Computed values

- Ru₃O₄ (Fd3̄m, No. 227): PET-OMat-S (machine-learned potential) C11 119.7 GPa, C12 233.1 GPa, C44 1.20 GPa
- CdZnSe₂ (P4̄m2, No. 115), +3% biaxial strain in (001), no Poisson relaxation: r2SCAN harmonic mean of the directional hole effective masses 0.250 m_0, strain energy 15.45 meV atom⁻¹, mean in-plane normal stress in the tension-positive convention 3.239 GPa
- MgZnO₂ (Pmc2₁, No. 26), +4.5% [001]/[100] shear strain: rigid-ion Morse (force field) strain energy 3.067 meV atom⁻¹, shearing stress 1.846 GPa
- TiC (P3m1, No. 156): rSCAN (remark: doubtful: it includes the strain energy of another functional's geometry) ΔE_f -0.06 eV/atom [observed: TiC (Fm-3m): formation enthalpy = -184.1 kJ/mol (298.15 K, oxygen bomb calorimetry)]
- TiTaCo₃Al₃ (P4̄m2, No. 115): EAM (force field) lowest optical phonon frequency at Γ (imaginary shown as negative) 109.8 cm^-1
- CdZn2Se3 (P3m1), P3m1 order with 17% unlike pairs: PBE relative energy taking the P3m1 atomic ordering with 33% unlike-species pairs as zero -0.188 meV atom⁻¹
- Sn₄S₅Se₃ (Pm, No. 6), Pm configuration, 54% heteroatomic pairs: MACE-MPA-0+D3(BJ) (machine-learned potential) cell volume per atom 23.5 Å3/atom
- Si₄CSn₃ (Pm, No. 6), +2% [010] uniaxial strain: LDA cell volume per atom 21.1 Å3/atom